Simulation summary

crystal	space group	system	theory	remark	result
KFeMo2O8	P-3	neutral Mo vacancy, 36-atom cell	r²SCAN+rVV10	-	net spin moment of the cell 15 μB; largest spin moment on one atom 4.020 μB
CrB-type yttrium monosilicide	-	point defect Sc_Y, site fraction 1/16	r2SCAN	-	density of states within about 0.4 eV of the Fermi level 0.492 states/eV per atom
Pd3InSn	C2/m	(100) surface, 19.4 Å film	HSE06	-	work function 4.3 eV
TiMo₆	Fmmm, no. 69	(1 0 0) surface, 4.7 Å slab	EAM (force field)	-	surface energy 2.3 J/m2
RhPt2Zn	R-3m	(11-20) surface, 9.6 Å film	r2SCAN	-	density of states within about 0.2 eV of the Fermi level 0.866 states/eV per atom; spin polarisation near the Fermi level -11.29 %; largest spin moment on one atom 1.198 μB
copper sulfate	-	neutral point defect V_Cu in a sheet, 24-atom supercell, referenced to the pure elements	TM	doubtful: it includes the strain energy of another functional's geometry	formation energy 1.7 eV
InSbTe₃	P2/m, no. 10	2D sheet, number of layers: 1	r²SCAN+D3(BJ)	doubtful: the k-mesh, or the interpolation on it, may be too coarse	density of states within about 0.2 eV of the Fermi level 0.408 states/eV per atom
Sc₂RhPd	P4/mmm, no. 123	-	v2-sregTM	-	density of states within about 0.2 eV of the Fermi level 0.545 states/eV per atom; mean Fermi velocity 5.343 10⁵ m/s
Cu₂Al₃	P-3m1, no. 164	point defect Ge_Cu, site fraction 1/12	r2SCAN	doubtful	substitution energy 2.0 eV
HfVO₄	C2/m, no. 12	(1 0 0) surface, 12.1 Å slab	HSE06	-	largest spin moment on one atom 0.791 μB
InGa4P4Sb	Imm2	(100) surface, 6.0 Å film	HSE06	-	ionization energy 5.6 eV
CaHgO₂	R-3m, no. 166	-	HSE12	-	calculated band gap 4.3 eV